Formula  System  Theory  Remark  Result
gaseous Ni(CO)2(PMe3)  name: dicarbonyl(trimethylphosphine)nickel  G0W0@ωB97X-D3(BJ)//ωB97X-D3(BJ)  not checked against measurements  binding energy of occupied level 13 (counted from the highest, with levels of like energy grouped) 15.2 eV; binding energy of occupied level 14 (counted from the highest, with levels of like energy grouped) 15.2 eV; binding energy of occupied level 15 (counted from the highest, with levels of like energy grouped) 15.2 eV; binding energy of occupied level 16 (counted from the highest, with levels of like energy grouped) 15.6 eV; binding energy of occupied level 17 (counted from the highest, with levels of like energy grouped) 18.2 eV; binding energy of occupied level 18 (counted from the highest, with levels of like energy grouped) 18.2 eV
amorphous indium gallium oxide with an atomic In:Ga ratio of 2:1  H atom (neighbours Ga at 1.60 Å (which has 3 O), Ga at 2.05 Å (4 O); nearest O at 2.52 and 2.68 Å) at an O vacancy holding one H (charge 0; as H on metal; the missing O was bonded to 2 In and 2 Ga; nearest metals Ga at 1.9 Å, Ga at 2.1 Å, In at 2.2 Å, In at 2.6 Å and Ga at 3.4 Å)  DFT (r2SCAN)  a learned potential made the glass; the structure isn't a minimum in HSE06; it may ionize in a larger cell; this form is never the stable one in HSE06  net s spin on the atom (in its PAW sphere) 0.008 electrons
fluorine-passivated α-Al2O3(0001) with 15.3 fluorine atoms per nm²  reaction Al* + 3 F* + 2 N2H4(g) → Al vacancy + AlF3(N2H4)2(g) at a top Al atom (originally bonded to 3 O and 3 F), 1.37 nm² surface cell  rev-vdW-DF2//r²SCAN+rVV10  not checked against measurements  overall reaction energy per atom removed 1.32 eV
NH3-assisted aqueous-phase reaction GeH(OH)2-GeH3 + H2O (Ge–Ge cleavage, Ge cluster model)  microsolvated by 3 extra waters, 1 mol/L etchant, associative route  ωB97M-V/SMD//B3LYP-D4  this method missed its lab check; in ωB97M-V/SMD it lies below a neighboring minimum, so is no barrier from that side  Gibbs energy of the first transition state relative to the separated reactants (Ge-O forms and H transfer, 25 °C) 55.8 kJ/mol
pristine Cu(111) after an uptake of 6.1 F atoms nm⁻²  recoil ejection of Cu from the surface, kick along the outward normal to Cu, 9 Cu-Cu and 1 Cu-F bonds to the surface, 1.44 Å below the highest atom, 0.66 nm² cell at 0 K, one trajectory at 5.739 eV recoil  r²SCAN molecular dynamics  may be off, as the trajectory didn't conserve energy well  magnetic moment within the Cu's atomic spheres (at 14.01 fs) 0.00 μB; magnetic moment within the Cu's atomic spheres (at 25.89 fs) 0.00 μB; magnetic moment within the Cu's atomic spheres (at 41.42 fs) 0.00 μB; magnetic moment within the Cu's atomic spheres (at 58.59 fs) 0.00 μB; magnetic moment within the Cu's atomic spheres (at 74.61 fs) 0.00 μB; magnetic moment within the Cu's atomic spheres (at 97.49 fs) 0.16 μB
isolated In adatom at the A-type step (square microfacet) of Pt(111)  -  DFT-PBEsol  -  distance to the nearest Pt atom (at the step's foot) 2.73 Å; Bader charge (at the step's foot) 0.74 e; magnitude of its Hirshfeld spin moment (at the step's foot) 0.00 μB
amorphous indium gallium oxide with an atomic In:Ga ratio of 1:5  O atom (of a hydroxyl; neighbours Ga at 1.95 Å (which has 4 O), Ga at 2.24 Å (5 O), In at 2.24 Å (6 O); H at 0.995 Å; 0.99 Å from the defect) at interstitial H (charge +1; as a hydroxyl; nearest metals Ga at 2.4 Å, Ga at 2.5 Å, Ga at 2.6 Å, In at 2.8 Å and Ga at 2.8 Å), broadened by 1 eV, energy scale aligned to the experimental peak of ZnO  r²SCAN with a full core hole  not checked against measurements; a learned potential made the glass  peak cross-section of the O K-edge absorption (1st of 3 peaks) 1.00 Mb; peak cross-section of the O K-edge absorption (2nd of 3 peaks) 0.83 Mb; peak cross-section of the O K-edge absorption (3rd of 3 peaks) 1.18 Mb
dissociation step *HCOOH → *HCO + *OH on Cl/Ru(0001) with 5.9 Cl atoms per nm² already on the surface  surface cell area 1.02 nm²  harmonic transition-state theory on RPBE//rev-vdW-DF2  the barrier may be too high, as the path starts above the reactants' lowest state; any barrier to entering the layer is left out  log10 of the reaction probability per collision from the gas (300 °C, if the layer doesn't block it) -15.1